Calculated properties

H:Si(110) surface, reaction GeH3SiH3(g) + H* → SiH3* + GeH4(g) (exchange with a surface group; the molecule's Si atom gives one of its own H atoms to the leaving group, and takes the surface's) at a surface Si atom, in-plane supercell area of 1.25 nm²
functional: transition-state theory on HSE06-D3(BJ)//r²SCAN+rVV10 with a CCSD(T) cluster correction
remark: not checked against measurements
base-10 logarithm of the forward reaction rate constant (s⁻¹) from the adsorbed complex at 800 °C: 2.7

H-covered In0.5Ga0.5P(001)-2×2, reaction Mg(C5H5)2(g) + H* → MgC5H5* + C5H6(g) (exchange with a surface group; the molecule's C atom bonds to the surface group's H atom, and the rest of the molecule stays on the surface) at a surface P atom, one H on each dimer, 1.28 nm² cell
functional: transition-state theory on rev-vdW-DF2//r²SCAN+rVV10
remark: not checked against measurements; one random arrangement of the alloy; the products lie above the transition state
log10 of the surface reaction rate constant in s⁻¹, starting from the adsorbed state, at 400 °C: 8.6
log10 of the surface reaction rate constant in s⁻¹, starting from the adsorbed state, at 550 °C: 9.3
log10 of the surface reaction rate constant in s⁻¹, starting from the adsorbed state, at 700 °C: 9.9

hydroxylated beta-Ga<sub>2</sub>O<sub>3</sub> (010) surface with 5.8 terminal and 5.8 bridging OH groups per square nanometre, reaction O-H* + O-GaEt2* → (O)2GaEt* + C2H6 (later ligand exchange; following O-H* + GaEt3 → O-GaEt2* + C2H6; the grafted Ga is bonded to one O and one OH of the surface), A = 1.37 nm² per surface cell
functional: transition-state theory on ωB97M-V//r²SCAN+rVV10
remark: r2SCAN+rVV10 missed its lab check on barriers
log10(k/s⁻¹) at 100 °C: 3.4
log10(k/s⁻¹) at 200 °C: 5.4
log10(k/s⁻¹) at 300 °C: 6.8
log10(k/s⁻¹) at 400 °C: 7.8

α-cristobalite SiO2(101) with 4.9 single silanols per nm², reaction Hf-O-H* + HfCl4 → Hf-O-HfCl3* + HCl (next cycle's ligand exchange; following O-H* + HfCl4 → O-HfCl3* + HCl and then O-HfCl3* + H2O → O-HfCl2(OH)* + HCl and then O-HfCl2(OH)* + H2O → O-HfCl(OH)2* + HCl and then O-HfCl(OH)2* + H2O → O-Hf(OH)3* + HCl; the grafted Hf is bonded to one O and one OH of the surface), 1.63 nm² cell
functional: transition-state theory on ωB97M-V//r²SCAN+rVV10
remark: r2SCAN+rVV10 missed its lab check on barriers; a lower path may exist
log10 of the surface reaction rate constant in s⁻¹, starting from the adsorbed state, at 100 °C: -4.1
log10 of the surface reaction rate constant in s⁻¹, starting from the adsorbed state, at 200 °C: -0.4
log10 of the surface reaction rate constant in s⁻¹, starting from the adsorbed state, at 300 °C: 2.0
log10 of the surface reaction rate constant in s⁻¹, starting from the adsorbed state, at 400 °C: 3.7

amorphous HfOF<sub>2</sub> (a-HfOF<sub>2</sub>), ligand transfer F* + AlCl(CH3)2 → CH3* + AlFCl(CH3), which hands CH3 to a top Hf atom (originally bonded to 6 F), surface area of 1.39 nm² per cell
functional: transition-state theory on r²SCAN+rVV10
remark: this method missed its lab check on barriers; a higher saddle may lie on the way; a lower path may exist; one site of one small amorphous model; the barrier may be largely the molecule's release from another site; the products lie above the transition state
log10 of the surface reaction rate constant in s⁻¹ at 150 °C, from the adsorbed state: -2.5
log10 of the surface reaction rate constant in s⁻¹ at 250 °C, from the adsorbed state: 0.2
log10 of the surface reaction rate constant in s⁻¹ at 350 °C, from the adsorbed state: 2.1

Ge(100)-(2×1), with one H on each dimer atom, etch step (*Ge)2(*GeH)GeH + H2O(g) + H2O(g) → (*Ge)2GeH(OH) + *GeH2 + H2O(g) (H2O breaking the Ge-Ge dimer bond, with a second H2O as the proton's relay), 1.28 nm² cell
functional: transition-state theory on HSE06-D3(BJ)//r²SCAN+rVV10 with a ωB97M-V cluster correction
remark: r2SCAN+rVV10 missed its lab check on barriers
log10 k (k in s⁻¹, reaction from the adsorbed state, 25 °C): -10.4
log10 k (k in s⁻¹, reaction from the adsorbed state, 250 °C): -1.2
log10 k (k in s⁻¹, reaction from the adsorbed state, 600 °C): 3.6

clean (111) surface of Ir, reaction WCl5 → WCl4* + Cl* (dissociative adsorption), A = 1.02 nm² per surface cell
functional: transition-state theory on r²SCAN+rVV10
remark: this method missed its lab check on barriers
log10 of the surface reaction rate constant in s⁻¹, starting from the adsorbed state, at 100 °C: 10.3
log10 of the surface reaction rate constant in s⁻¹, starting from the adsorbed state, at 200 °C: 10.8
log10 of the surface reaction rate constant in s⁻¹, starting from the adsorbed state, at 300 °C: 11.2
log10 of the surface reaction rate constant in s⁻¹, starting from the adsorbed state, at 400 °C: 11.4

clean, fully strained Si<sub>0.75</sub>Ge<sub>0.25</sub>(001)-2×1, lattice-matched in plane to Si (strain −1.0%), reaction PH3(g) → PH2* + H* (dissociative adsorption) at the two atoms of one dimer (bare Ge and bare Ge), A = 2.36 nm² per surface cell
functional: transition-state theory on rev-vdW-DF2//r²SCAN+rVV10
remark: r2SCAN+rVV10 missed its lab check on barriers; one random arrangement of the alloy; the adsorbed state is at another site
log10 of the surface reaction rate constant in s⁻¹, starting from the adsorbed state, at 400 °C: 4.6
log10 of the surface reaction rate constant in s⁻¹, starting from the adsorbed state, at 600 °C: 6.4
log10 of the surface reaction rate constant in s⁻¹, starting from the adsorbed state, at 800 °C: 7.6
log10 of the surface reaction rate constant in s⁻¹, starting from the adsorbed state, at 1000 °C: 8.3

clean Si(001)-2×1, reaction SiH3Cl(g) → SiH2Cl* + H* (dissociative adsorption; SiH2Cl goes to the Ge atom and H to the Si atom) at the two atoms of one dimer (bare Si and bare Ge), 2.36 nm² cell
functional: transition-state theory on rev-vdW-DF2//r²SCAN+rVV10
remark: r2SCAN+rVV10 missed its lab check on barriers
log10 of the surface reaction rate constant in s⁻¹, starting from the adsorbed state, at 800 °C: 10.7
log10 of the surface reaction rate constant in s⁻¹, starting from the adsorbed state, at 1000 °C: 10.9

clean Si(001)-2x1, one Ga in the nearest non-bonded like site of the top layer, reaction PH3(g) → PH2* + H* (dissociative adsorption) at the two atoms of one dimer (bare Si and bare Si), A = 2.36 nm² per surface cell
functional: transition-state theory on rev-vdW-DF2//r²SCAN+rVV10
remark: r2SCAN+rVV10 missed its lab check on barriers; the adsorbed state is at another site
log10 of the surface reaction rate constant in s⁻¹, starting from the adsorbed state, at 400 °C: 7.2
log10 of the surface reaction rate constant in s⁻¹, starting from the adsorbed state, at 600 °C: 8.4
log10 of the surface reaction rate constant in s⁻¹, starting from the adsorbed state, at 800 °C: 9.1
log10 of the surface reaction rate constant in s⁻¹, starting from the adsorbed state, at 1000 °C: 9.7

clean (110) surface of GaAs, etch step Cl2(g) → Cl (on 1 As) + Cl (on 1 Ga) (Cl2 breaking its Cl-Cl bond), surface area of 1.35 nm² per cell
functional: transition-state theory on RPBE//r²SCAN+rVV10
remark: not checked against measurements; a barrierless path may exist
log10 of the rate constant of crossing the barrier in s⁻¹ from the start of the path, 25 °C: 10.2
log10 of the rate constant of crossing the barrier in s⁻¹ from the start of the path, 250 °C: 11.2

hydroxylated monoclinic HfO<sub>2</sub>(001) with 7.6×10¹⁴ cm⁻² bridging OH groups, reaction O-H* + Si2Cl6 → O-Si(SiCl3)Cl2* + HCl (first ligand exchange; SiCl3 = trichlorosilyl), A = 1.06 nm² per surface cell
functional: transition-state theory on r²SCAN+rVV10
remark: this method missed its lab check on barriers; a higher saddle may lie on the way; a lower path may exist
log10 of the surface reaction rate constant in s⁻¹, starting from the adsorbed state, at 100 °C: -12.1
log10 of the surface reaction rate constant in s⁻¹, starting from the adsorbed state, at 200 °C: -6.8
log10 of the surface reaction rate constant in s⁻¹, starting from the adsorbed state, at 300 °C: -3.3
log10 of the surface reaction rate constant in s⁻¹, starting from the adsorbed state, at 400 °C: -0.8